Simulation summary

mBEEF gives HfSn3Zr4C2 in Fmmm a density of states within about 0.2 eV of the Fermi level of 0.772 states/eV per atom.
r²SCAN gives Zn<sub>6</sub>In<sub>3</sub>MgCa<sub>2</sub> in No. 107 an energy of formation of -0.09 eV per atom.